crystal & space group & system & functional & remark & result \\
\hline
α-quartz silica & - & $\mathrm{B_{Si}}$-$\mathrm{Cu_{i}}$ pair, charge +1, spin 1/2, about C1 symmetry, nucleus: Cu with 3 O at 1.84 to 2.00 Å and 1 B at 2.53 Å, part of the defect and with the most spin & DFT-HSE06 & transition-metal guests' couplings missed their lab check; the orbital term is left out, and may be large & b(⁶³Cu) in A∥ = a + 2b -265 MHz \\
amorphous HfO2 with 6.7 OH per nm² & - & reaction [C5H7O2]* + Hf(NMe2)4 → NMe2* + [C5H7O2]Hf(NMe2)3* (Hf(NMe2)4 = tetrakis(dimethylamido)hafnium) at a full inhibitor layer of acetylacetone (enol) (bound by Hacac + OH* → C5H7O2* + H2O; 3.3 per nm²), 1.19 nm² cell, gas at 10 Pa & transition-state theory on optB88-vdW//r²SCAN+rVV10 & not checked against measurements; a product has no bond to the surface, and might desorb; from a constrained structure, not a true saddle; one patch of a glass that a learned potential made; with estimated vibrations & log10 of the net turnover frequency in s⁻¹ at 150 °C, neglecting competing reactions -20.8; log10 of the net turnover frequency in s⁻¹ at 250 °C, neglecting competing reactions -18.1; log10 of the net turnover frequency in s⁻¹ at 350 °C, neglecting competing reactions -16.2 \\
clean InN(0001) with a 2×2 In-adatom reconstruction & - & neutral C atom on N's site, slab model with a 1.30 nm² lateral cell & r²SCAN+rVV10 & the polar slab has an unscreened field & bond length averaged over all bonds from a second-atomic-layer C atom to the host lattice 2.17 Å; average C–host bond length for C in the sixth atomic layer 2.15 Å \\
8-formula-unit cell of α-PbO$_{2}$-phase TiO$_{2}$ containing 2 La and 1 W in place of Ti atoms & - & most stable arrangement identified, cell fully relaxed at 0 GPa & r²SCAN+rVV10 & this method missed its lab check; the rutile cell is partly reconstructed; the α-PbO2-type cell is partly reconstructed; these methods wrongly put other TiO2 phases below rutile; the α-PbO2-type cell's phonons weren't tested & total energy referenced to the rutile polymorph -256.3 meV per formula unit \\
AlCu & C2/m & (100) facet, outer planes as cut: Al/Al/Cu/AlCu at depths of 0.0/0.3/0.5/1.5 Å, axes: 12.1 × 4.1 × 6.9 Å & rev-vdW-DF2 & not checked against measurements & work function 4.43 eV \\
otherwise H-covered Ge(001)-2×1, strained by −1.5% in its plane & - & reaction Cl* + H* → HCl(g) (recombinative desorption) with one atom from each of two neighbouring top atoms that aren't dimerised (GeH-Cl and GeH-H), 2.48 nm² cell & transition-state theory on HSE06-D3(BJ)//r²SCAN+rVV10 & r2SCAN+rVV10 missed its lab check on barriers; a lower path may exist & decadic logarithm of the kinetic constant for passing over the barrier, k in s⁻¹, at 300 °C -3.6; decadic logarithm of the kinetic constant for passing over the barrier, k in s⁻¹, at 400 °C -1.1; decadic logarithm of the kinetic constant for passing over the barrier, k in s⁻¹, at 500 °C 0.8 \\
gas-phase dissociation TiCpH3⁻ → TiCpH2⁻ + H & - & - & ωB97M-V//ωB97X-D3(BJ) & not checked against measurements; unsure, as CCSD(T) disagrees & dissociation energy (T = 0 K) 2.55 eV \\
reaction Co(CH3CH(CH2)CH3)(tmeda)Cl* + H* → Co(tmeda)Cl* + CH3CH(CH3)CH3* on Al/Co-terminated CoAl(110) & - & tmeda: tetramethylethylenediamine & harmonic transition-state theory on rev-vdW-DF2 & this method missed its lab check on barriers; the barrier may be far too high, as the path may not begin at the reactant's lowest pose; the path may not begin at the reactant's pose; further bonds break past the saddle & log₁₀(k_−1/s⁻¹), reverse step, per site with θ = 1 for each reacting adsorbate, T = 300 °C 0.2 \\
beta-silicon nitride & P6$_{3}$/m & $\mathrm{P_{Si}}$-$\mathrm{O_{i}}$ pair, minimum-energy configuration at every charge state & DFT-r2SCAN & the supercell may bias an open shell's anisotropy; not checked against measurements & minimum principal component of the elastic dipole tensor for q = 0 (positive = expansive) -9.9 eV; middle principal value of the elastic dipole tensor P$_{ij}$ at q = 0 (positive = expands the crystal) 7.5 eV; maximum eigenvalue of the elastic dipole tensor P$_{ij}$ for q = 0 (positive = expansive) 11.6 eV \\
Zn impurity at the Σ9 (221)[1-10] symmetric tilt grain boundary in face-centered cubic Cu & - & A = 0.77 nm² per solute & DFT-r2SCAN & not checked against measurements & surface segregation energy from a substitutional site in bulk Cu, solute left at its as-cleaved site (negative if bound) -0.24 eV \\
isolated neutral Si–Cs atom pair & - & energies in the center-of-mass system, classical scattering by the repulsive branch of the lowest state identified & scalar-relativistic CCSD(T) & not checked against measurements & momentum-transfer cross section at 100 eV 4.75 Å²; momentum-transfer cross section at 300 eV 2.66 Å² \\
regular Si-O bond near the interface of SiO2 on the polar faces of GaN & - & 1.3 Å into the amorphous SiO2 from interface 1, the Ga face, (0001), of GaN against SiO2, total charge 0, reaction: among the atoms of Si-O + H2, a step that breaks Ga-O and H-H and forms Ga-H and O-H & DFT-HSE06 & one path at one site in one model; not checked against measurements & reaction energy 0.12 eV \\